{"formula": "InP (F-43m) with Ge on 3.7% of the P sites (7.3×10²⁰ cm⁻³)", "case": "periodic array of neutral dopants, at the undoped r2SCAN+rVV10 lattice, no spin-orbit coupling", "xc": "LAK on r2SCAN geometries", "remark": "not checked against measurements; its carriers are neither clearly free nor bound; the valence band edge is ill-defined", "calculated mean height above the valence band edge of the minority-spin impurity band in the forbidden gap [eV]": 0.10, "calculated bottom of the in-gap minority-spin impurity band, measured from the valence band maximum [eV]": -0.01, "calculated upper edge of the minority-spin impurity band in the gap, measured from the valence band maximum [eV]": 0.28, "occupancy of the minority-spin in-gap impurity band [%]": 61, "Ge site-projected character of the minority-spin impurity band (IB) within the bandgap [%]": 19, "weight of the minority-spin in-gap impurity band on the neighbors of Ge [%]": 19}